Calculated properties

Crystal  Symmetry  Case  Theory  Remark  Result
V_Ga near the interface of SiO2 on the polar faces of GaN  -  0.6 Å deep in GaN from interface 1, the Ga-polar (0001) face of GaN in contact with SiO2, coordinated by 3 N and 1 O  DFT-HSE06  one site in one model; the carrier is trapped on other atoms nearby; this method missed its lab check  isotropic Ga-69 hyperfine coupling of the atom with the most spin (charge state 0) 3685.0 MHz
protonolysis reaction MoI4 + CH3CH(CH3)OH → Mo(CH3CH(CH3)O)I3 + HI in the gas phase  -  -  ωB97M-V//ωB97X-D3(BJ)  -  Eckart tunneling factor at the highest transition state (100 °C) 1.5; Eckart tunneling factor at the highest transition state (200 °C) 1.3; Eckart tunneling factor at the highest transition state (300 °C) 1.2; Eckart tunneling factor at the highest transition state (400 °C) 1.2
Cu3Sn  Pmmn  D0a with b < c < a, tensile loading in the [100] direction, remaining five stress components at zero  DFT-r2SCAN  -  volume change (at 10.6% tensile strain) 2.8 %; volume change (at 11.2% tensile strain) 2.7 %; volume change (at 12.5% tensile strain) 2.5 %
reaction MoH2Cp2* → MoHCp2* + H* on Mo(321) precovered with 1.8 (Cp) per nm²  -  surface cell area 1.67 nm²  optB88-vdW//rev-vdW-DF2  the same calculation in rev-vdW-DF2 missed its lab check on clean surfaces' barriers; an adsorbate's ring lies on the surface, and has nearly left its metal; an adsorbed state may be short-lived; it may split as it lands  activation barrier from the adsorbed reactant 0.02 eV
a-InGaZnO (In:Ga:Zn = 2:3:1)  -  O atom (neighbours Ga at 1.85 Å (which has 4 O), Ga at 1.88 Å (4 O), Ga at 2.00 Å (5 O)), pristine, quenched model 6, 1 eV broadening, energies calibrated against the measured ZnO peak  LAK with a full core hole on r2SCAN geometries  not checked against measurements; a learned potential made the glass  peak cross-section of the O K-edge absorption (1st of 2 peaks) 1.14 Mb; peak cross-section of the O K-edge absorption (2nd of 2 peaks) 0.95 Mb
HfZrO4  P21  Sc on Zr's site, an ordered alloy  r2SCAN with HSE06 band edges + a polaron self-interaction correction  less sure for a partly filled d or f shell; a charge may not be stable; the host's gap may be too narrow; this method missed its lab check  transition level above valence band (+1/0) 0.87 eV; transition level below conduction band (+1/0) 4.84 eV; transition level above valence band (0/-1) 0.88 eV; transition level below conduction band (0/-1) 4.83 eV
H/Si(111) surface, H-covered everywhere but the reaction site  -  reaction Si3H8(g) → Si2H5* + SiH3* (dissociative adsorption) at two neighbouring top atoms (bare Si and bare Si), 1.15 nm² surface cell  r2SCAN+rVV10  -  Si-Si distance at the transition state (a bond that the reaction forms, shorter of two) 2.50 Å; Si-Si distance at the transition state (a bond that the reaction forms, longer of two) 3.08 Å; Si-Si distance at the transition state (a bond that the reaction breaks) 2.48 Å; lower bound on the transition state's imaginary frequency 344 cm-1
α-cristobalite SiO2 cut along the (101) plane and hydroxylated to 4.9 Q³ Si–OH groups per nm²  -  etch step (*O)3Si(CH3) + Cl(g) → (*O)3Si(CH2•) + HCl(g) (Cl• taking H), 1.63 nm² surface cell  HSE06-D3(BJ)//r2SCAN+rVV10 with a ωB97M-V cluster correction  not checked against measurements; the product is barely a minimum; without the halogen atom's spin-orbit coupling  reaction energy (from the separated reactants to the adsorbed products, before desorption) -0.15 eV
amorphous indium-zinc oxide (5:1 In:Zn)  -  In atom (bonded to 5 O; 2.82 Å from the defect) at interstitial H (charge +1; as a hydroxyl; nearest metals In at 2.6 Å, In at 2.6 Å, In at 2.6 Å, In at 2.8 Å and In at 3.4 Å)  DFT-r2SCAN  not checked against measurements; a learned potential made the glass; without the cell's charged background, about 0.2 eV higher per unit of positive charge; with the core hole its sign may differ  initial-state In 1s binding-energy shift (relative to its element's mean in the defect-free film) -0.19 eV; initial-state In 1s binding-energy shift (relative to the same atom without the defect) 0.03 eV
Au  Fm-3m  Co migration by the vacancy mechanism, on Au's site, paired with a vacancy of Au  RPBE on r2SCAN geometries  not checked against measurements  migration barrier (in all three dimensions) 0.62 eV; top of the highest hop in which the guest moves (above the lowest guest-vacancy pair) 0.62 eV; solute-vacancy binding energy (positive if they attract) -0.01 eV
θ-Al2O3  C2/m  H–Hf defect pair (H_{i}–Hf_{Al}), charge -1, spin 1/2, on the Al site with 6 O at a mean 1.93 Å, about Cs symmetry, nucleus: O with 3 Al at 1.86 to 1.94 Å and 1 Hf at 2.10 Å, 2.1 Å from the atom with the most spin  r2SCAN on HSE06 geometries  -  quadrupole coupling eQVzz/h of ¹⁷O 1.66 MHz; net spin on the atom (in its Voronoi cell) 0.093 electrons
gaseous NiBr(NH2)  -  name: amidobromonickel  G0W0@ωB97X-D3(BJ)//ωB97X-D3(BJ)  not checked against measurements  binding energy of occupied level 19 (counted from the highest, with levels of like energy grouped) 23.0 eV; binding energy of occupied level 20 (counted from the highest, with levels of like energy grouped) 26.7 eV
wurtzite GaN with 25% Zn and 25% Ge on the cation sublattice  -  σ = 0, single SQS configuration, Ga24Zn12Ge12N48  DFT-r2SCAN  not checked against measurements  lattice constant a 3.190 Å; lattice constant c 5.196 Å
dissociation of adsorbed Mo(N(CH3)2)3 into adsorbed Mo(N(CH3)2)2 and N(CH3)2 on Si-terminated Mo5Si3(110)  -  -  rev-vdW-DF2  this method missed its lab check  activation barrier from the adsorbed reactant 0.05 eV
Ag  Fm-3m  freestanding (111) thin film (t = 1.19 nm), slab of 5 atomic layers, ordered N adlayer (6.9 atoms/nm²) on the top surface, 300 K, transport along [10-1], projected onto atomic spheres  DFT-r2SCAN  magnetic here, unlike the bulk, perhaps spuriously; functionals differ widely on its moments; the adsorbed layer is unstable against desorbing as molecules  share of the ballistic conductance (on the adsorbed N) 11.7 %; share of the ballistic conductance (layer 1 from the top) 13.4 %; share of the ballistic conductance (layer 2 from the top) 15.8 %; share of the ballistic conductance (layer 3 from the top) 20.8 %; share of the ballistic conductance (layer 4 from the top) 20.4 %; share of the ballistic conductance (layer 5 from the top) 17.9 %
bare Ir(100) following chlorine adsorption, 3.4 × 10¹⁴ cm⁻² Cl added  -  1.18 nm² surface cell  r2SCAN+rVV10  this method missed its lab check on level shifts  work function 5.52 eV; change in work function from the unmodified surface -0.21 eV
surface reaction WO2Cl2* → WO2Cl* + Cl* on silicon-terminated tetragonal WSi2(112) precovered with 4.0 N(CH3)2/nm²  -  surface cell area 1.24 nm²  rev-vdW-DF2  this method missed its lab check on clean surfaces' barriers; the saddle has no imaginary mode on a rigid slab; the surface itself rearranges; the layer rearranges into a higher form than its reference, and a lower one may exist  energy of the transition state less that on the clean surface, both relative to the gas 1.49 eV
a-In2O3  -  In atom (neighbours O at 2.02, 2.05, 2.06 and 2.10 Å; nearest metal In at 3.20 Å; 2.22 Å from the defect) at an O vacancy (charge +2; the missing O was bonded to 3 In; nearest metals In at 2.2 Å, In at 2.4 Å, In at 2.6 Å, In at 3.0 Å and In at 3.4 Å)  HSE06 ΔSCF on r2SCAN geometries  not checked against measurements; a learned potential made the glass; without the cell's charged background, about 0.2 eV higher per unit of positive charge  core-level In 3d binding-energy shift (relative to its element's mean in the defect-free film) 0.68 eV
an N vacancy near the interface of Si3N4 on Si(111)  -  3.2 Å into the amorphous Si3N4 from interface 1, at a site bonded to 3 Si, Fermi level at the VBM of Si, against N2 molecules  HISS  one site in one model; not checked against measurements  formation energy (charge +1) 4.74 eV; formation energy (charge 0) 5.15 eV; formation energy (charge -1) 6.31 eV
Pmc2₁ MgZnO2 with an Si-for-Zn substitution level of 3.12% (6.6×10²⁰ cm⁻³)  -  ordered alloy host at its undoped r2SCAN lattice constants, with a periodic neutral impurity array  DFT-r2SCAN  not checked against measurements  mean linear lattice strain if the cell were freed 0.129 %; lattice strain along a if the cell were freed 0.164 %; lattice strain along b if the cell were freed 0.042 %; lattice strain along c if the cell were freed 0.182 %; linear lattice strain per dopant density 1.95 Å³; calculated change in the band gap from the dopants' lattice strain alone -0.012 eV
bond scission in adsorbed C2H6 to give 2 CH3* on Rh(100)  -  -  rev-vdW-DF2  this method missed its lab check  activation barrier from the adsorbed reactant 1.66 eV; energy of the transition state relative to the gas-phase reactant 1.35 eV
reactant complex of the gas-phase protolysis Co(acac)2 + H2O2 → Co(acac)(OOH) + Hacac  -  quartet; Hacac: acetylacetone (enol), acac: acetylacetonate  PBE0-D3(BJ)//ωB97X-D3(BJ)  not checked against measurements  enthalpy at 298 K relative to the separated reactants -38.9 kJ/mol
wurtzite AlN  -  Ge–Be defect pair (Ge_{Al}–Be_{Al}), charge +1, spin 1/2, about C1 symmetry, nucleus: Be with 3 N at 1.70 to 1.77 Å, part of the defect, 2.56 Å from the atom with the most spin  DFT-HSE06  -  isotropic ⁹Be hyperfine coupling a 1.56 MHz; axial ⁹Be hyperfine coupling b (A∥ = a + 2b) -0.62 MHz; quadrupole coupling eQVzz/h of ⁹Be 1.98 MHz; field-gradient asymmetry η 0.27; net spin on the atom (in its Voronoi cell) 0.008 electrons; net s spin on the atom (in its PAW sphere) -0.001 electrons
amorphous indium-zinc oxide (1:5 In:Zn)  -  O atom (neighbours Zn at 1.98 Å (which has 4 O), In at 2.05 Å (4 O), In at 2.07 Å (5 O); 2.35 Å from the defect) at an O vacancy (charge +2; the missing O was bonded to 2 In and 2 Zn; nearest metals In at 2.4 Å, In at 2.5 Å, Zn at 2.6 Å, Zn at 2.6 Å and Zn at 3.4 Å), spectrum broadened by 1 eV, photon energies calibrated using the experimental ZnO peak  r2SCAN with a full core hole  not checked against measurements; a learned potential made the glass  peak cross-section of the O K-edge absorption (1st of 2 peaks) 1.10 Mb; peak cross-section of the O K-edge absorption (2nd of 2 peaks) 0.57 Mb